First-principles data

* RbAgCdTe2 (I-4m2): r2SCAN+D4 mean electron mass 0.17 electron masses
* Li4OI2 (I4/mmm): DFT-r2SCAN mean electron mass 0.67 electron masses
* tetragonal FrCsAt₂ (#123): DFT-r2SCAN mean electron mass 0.23 electron masses
* orthorhombic Fr₂Tl₃InCl₆ (#38): optB88-vdW mean electron mass 0.63 electron masses
* AuCuInGaTe4 (I-4): HISS+SOC mean electron mass 0.07 electron masses
* trigonal Tl₆AsPO₈ (#143): DFT (LDA) mean electron mass 0.41 electron masses
* orthorhombic Y₂ScInN₄ (#25): DFT-PBEsol mean electron mass 0.27 electron masses
* monoclinic CsRbH₄N₂ (#6): rMS-RPBEl mean electron mass 0.43 electron masses
* trigonal Rb₆OTe₂ (#164): DFT-PBEsol mean electron mass 0.25 electron masses
* monoclinic In₂TeSSe (#9): TASK mean electron mass 0.36 electron masses
* rhombohedral ZnPb₃Te₄ (#160): DFT-HSE06 mean electron mass 0.44 electron masses
* monoclinic Cs₂CaCd₂S₄ (#12): DFT-PBEsol mean electron mass 0.27 electron masses
* rhombohedral Na₂PtBr₆ (#148): HSE06+D3(BJ) mean electron mass 1.32 electron masses
* AgGaSe2O8 (C2/m): DFT-HSE06 mean electron mass 0.41 electron masses
* rhombohedral La₂AlGaO₆ (#148): DFT-HSE06 mean electron mass 0.92 electron masses
* YSc2InN4 (Cmmm): TASK mean electron mass 0.38 electron masses